{"formula": "Ca₃(BO₃)₂", "sg": "R3̄c", "xc": "Boltzmann equation in r2SCAN", "off-diagonal fraction κOD/κL at 300 K (BTE, r2SCAN) [%]": 37.88, "ratio of maximum to minimum directional lattice thermal conductivity at 300 K from the Boltzmann transport equation with the r2SCAN functional": 1.07, "lattice thermal conductivity along the least conductive direction at 300 K (r2SCAN) [W/m-K]": 1.98, "mean fractional phonon linewidth at T = 300 K from r²SCAN Boltzmann transport calculations [%]": 4.01, "average lattice thermal conductivity at 300 K from the Boltzmann transport equation with r2SCAN [W/m-K]": 2.07}
{"formula": "Cu₂ZnSiSeS₃", "sg": "P1", "xc": "r2SCAN+rVV10", "theoretical smallest direct gap [eV]": 1.82}
{"formula": "Pr₂CF₂", "sg": "P3̄m1", "xc": "rev-vdW-DF2", "remark": "4f moments left out", "magnetic moment per atom [μ_B/atom]": 0.00}
{"formula": "CaO", "xc": "r2SCAN+rVV10", "κph,a (300 K, r2SCAN BTE) [W/m-K]": 31.82, "lattice contribution to the thermal conductivity along b at 300 K (Boltzmann transport, r2SCAN meta-GGA) [W/m-K]": 31.82, "c-axis κ_lat at 300 K from first-principles Boltzmann transport (r²SCAN) [W/m-K]": 31.82, "thermal-conductivity-weighted median phonon mean free path at 300 K from r2SCAN BTE calculations [nm]": 34.9, "average LTC at 300 K excluding isotope scattering, from r2SCAN Boltzmann transport calculations [W/m-K]": 33.37, "relative weight of four-phonon processes in the scattering of heat-conducting phonons at 300 K (r2SCAN Boltzmann transport) [%]": 9.8, "observed": "thermal conductivity = 13.9 W/(m K) (ceramic, pore-free), thermal conductivity = 14 W/(m K) (ceramic, pore-free)"}